DFT results

- thermal ALD of CoSi2 on Si-terminated CoSi2(111) from Co(EtCp)2, then SiHCl3, then H2, doses: 10 Pa for 2 s then 100 Pa for 10 s then 100 Pa for 10 s, with 5 s purges: a mean-field microkinetic model on r²SCAN+rVV10//rev-vdW-DF2 (worse than guessing on published processes) (remark: this model missed its lab check; growth from the precursor alone may be false; the model has no sink for the precursor's carbon, so any that stays limits growth; some by-products' volatility is assumed; self-limited growth, with solid SiC favoured) net growth per cycle (GPC) of Co at 400 °C 0.80 atoms/nm², net growth per cycle (GPC) of Si at 400 °C 1.4 atoms/nm²
- thermal CoSi ALD cycle Co(iPr-DAD)2/purge/SiH$_{2}$I$_{2}$/purge on Co/Si-terminated CoSi(100), doses: 10 Pa for 2 s then 100 Pa for 10 s, with 5 s purges, iPr-dad: 1,4-diisopropyl-1,4-diazabutadiene: a mean-field microkinetic model on optB88-vdW//rev-vdW-DF2 (worse than guessing on published processes) (remark: this model missed its lab check; growth from the precursor alone may be false; the model has no sink for the precursor's carbon, so any that stays limits growth; some by-products' volatility is assumed; no growth of CoSi, with solid Si3N4 favoured; that may be false, as this functional puts deposition too far uphill; not yet steady) net growth per cycle (GPC) of Co at 100 °C 0.0060 atoms/nm², net growth per cycle (GPC) of Si at 100 °C 0.012 atoms/nm²